{"compound": "(010)-oriented CoNi2Te2 surface", "space_group": "Ibam", "system": "15.5 Å thick", "method": "r2SCAN+rVV10", "density of states within about 0.2 eV of the Fermi level [states/eV per atom]": 0.673}
{"compound": "(001)-oriented Zr3Zn2O surface", "space_group": "P4132", "system": "7.2 Å thick", "method": "optPBE-vdW", "work function [eV]": 3.67}
{"compound": "Nb5Se4", "space_group": "I4/m", "system": "Al at the Nb position (Al(Nb)) (7-fold site), site fraction 1/15", "method": "HISS", "density of states within about 0.4 eV of the Fermi level [states/eV per atom]": 0.368}
{"compound": "(11-20)-oriented NaCrSe2 surface", "space_group": "R3m", "system": "5.6 Å thick", "method": "r2SCAN", "magnetic moment [μB per atom]": 0.75}
{"compound": "CsVCl6", "space_group": "F-43m", "system": "(110) surface, 17.7 Å film", "method": "r2SCAN+SOC", "remark": "doubtful: it includes the strain energy of another functional's geometry", "surface energy [J/m²]": 0.05}
{"compound": "InS", "space_group": "Pnnm", "system": "Ga substituting for In, 1 in 16", "method": "r2SCAN+rVV10", "substitution energy [eV]": 0.13}
{"compound": "(110)-oriented MgRuNiAl surface", "space_group": "F-43m", "system": "4.2 Å thick", "method": "optB88-vdW", "remark": "doubtful: it includes the strain energy of another functional's geometry", "surface energy [J/m²]": 1.82}
{"compound": "CaRh3Sn2", "space_group": "P6mm", "method": "PBEsol", "density of states within about 0.4 eV of the Fermi level [states/eV per atom]": 0.521}
{"compound": "BeZnTe2", "space_group": "Cm", "method": "PBEsol", "remark": "without LO-TO splitting", "highest zone-center phonon [cm⁻¹]": 470}
{"compound": "Co2AgSb4", "space_group": "C2/m", "method": "MACE-MPA-0 (machine-learned potential)", "volume [Å³ per atom]": 20.6}
{"compound": "RbSc5Te8", "space_group": "C2/m", "method": "r2SCAN", "formation energy [eV per atom]": -1.48}
{"compound": "(110)-oriented Mg2Y3In surface", "space_group": "P4/mmm", "system": "5.3 Å thick", "method": "HSE06", "work function [eV]": 3.57}
{"compound": "MnPtCo2Ni4B8", "space_group": "Cm", "method": "LDA", "remark": "doubtful: it includes the strain energy of another functional's geometry", "formation energy [eV per atom]": -0.32}
{"compound": "SrRhZn", "system": "(100) film, about 9 Å thick (on the ordered crystal's own axes), with Ru for the outermost Rh", "method": "PBEsol+DMFT", "largest lasting moment of a d shell in the paramagnet [μB]": 0.391, "largest instantaneous moment of a d shell [μB]": 1.450, "mass enhancement of the quasiparticles": 1.349}
{"compound": "Y3IrRhPtZn3", "space_group": "P3", "system": "neutral Y vacancy, 27-atom cell", "method": "HSE06", "density of states within about 0.4 eV of the Fermi level [states/eV per atom]": 0.382}
{"compound": "CmSe2", "space_group": "P4/nmm", "system": "Te at the Se position (Te(Se)) (8-fold site), site fraction 1/16", "method": "PBEsol", "substitution energy [eV]": 0.57}